Calculated properties

Formula, System, Theory, Remark, Ground-state intrinsic atomic orbital charge q_IAO of N [e]
Al2O3-on-GaN heterostructure with (0001) substrate orientation, N atom (bonded to 2 N at 1.26 to 1.40 Å with an angle of 120°; 0.7 Å from the defect's centre; 5.8 Å into the GaN from the interface at the Ga face (0001) of GaN) at a Ga vacancy (charge +3; 6.1 Å into the GaN from the interface at the Ga face (0001) of GaN) in a stack, HSE06, one small model of the interface; the glass has partly ordered; atoms move off their sites, 0.10
a-Al2O3 on a-InGaZn4O7, added N atom (bonded to 4 Zn at 1.93 to 2.15 Å; 2.2 Å into the amorphous InGaZn4O7 from the interface) at an O vacancy with added N (charge 0; spin moment 1 μB; 2.2 Å into the amorphous InGaZn4O7 from the interface) in a stack, HSE06, one small model of the interface, -1.39
coherently strained Al0.25Ga0.75N on GaN(0001), N atom (bonded to 4 Ga at 1.91 to 1.97 Å; 2.4 Å from the defect's centre; 4.3 Å into the GaN from the interface at the Ga face (0001) of GaN) at interstitial H (charge -1; 2.9 Å into the GaN from the interface at the Ga face (0001) of GaN) in a stack, HSE06, one small model of the interface; the alloy is an ordered stand-in, -0.87
Si3N4 on (001) silicon, N atom (bonded to 3 Si at 1.72 to 1.78 Å; 4.2 Å from the defect's centre; 0.3 Å into the amorphous Si3N4 from the interface) at a Si vacancy (charge -1; spin moment 1 μB; 3.8 Å into the Si from the interface) in a stack, HSE06, one small model of the interface; atoms move off their sites, -1.10